{"formula": "freestanding Hf0.5Zr0.5O2 membrane with (100) faces and 6 cation layers, derived from the antipolar orthorhombic Pbca polymorph", "case": "indices defined for lattice constants 10.0, 5.2, 5.1 Å, hafnium and zirconium occupying alternate planes, double-sided adsorption with 1 H2O per side in a 27 Å² cell", "xc": "r2SCAN+rVV10", "remark": "not checked against measurements; sensitive to the arrangement of H; the k-mesh can miss a band edge", "average ionization potential of the two surfaces [eV]": 6.81, "electron affinity averaged over both surfaces [eV]": 2.37, "computed band gap (counting any surface states) [eV]": 4.44}
{"formula": "unsupported 6-cation-layer (001) slab cleaved from ferroelectric o-ZrO2 (Pca21)", "case": "ε_biaxial = +1.5%, 1 OH⁻(ads) on P+ and 1 H⁺(ads) on P− per cell of area 27 Å², polar axis ∥ [001]", "xc": "one-shot HSE06 on r2SCAN+rVV10 orbitals and geometries", "remark": "this method missed its lab check; sensitive to the arrangement of H; the k-mesh can miss a band edge", "bulk-referenced ionization potential of the positively polarized surface [eV]": 7.56, "IP (bulk VBM, P⁻ surface) [eV]": 7.34}
{"formula": "a free-standing (001) film of 6 cation layers cut from monoclinic (P21/c) HfO2", "case": "2×1 cell, bare, doped with 2 Gd for Hf and 1 O vacancy per 53 Å² cell, dopants in the middle layers", "xc": "r2SCAN+rVV10", "remark": "not checked against measurements; the doped film is only metastable; the k-mesh can miss a band edge; 4f levels left out", "surface ionization potential on the side where the vacuum level lies higher [eV]": 7.42, "ionization potential (IP) at the face with the lower vacuum level [eV]": 6.89, "EA (higher-vacuum-level surface) [eV]": 3.78, "electron affinity (EA) on the lower-vacuum-level side [eV]": 3.25, "computed band gap (counting any surface states) [eV]": 3.64}
{"formula": "(001) slab in vacuum with 6 cation layers cleaved from bulk α-PbO2-type TiO2 (space group Pbcn)", "case": "Miller indices referred to a 4.5 × 5.5 × 4.9 Å cell, clean surface", "xc": "r2SCAN+rVV10", "remark": "not checked against measurements; the k-mesh can miss a band edge", "average ionization potential of the two surfaces [eV]": 7.28, "electron affinity averaged over both surfaces [eV]": 4.36, "computed band gap (counting any surface states) [eV]": 2.92}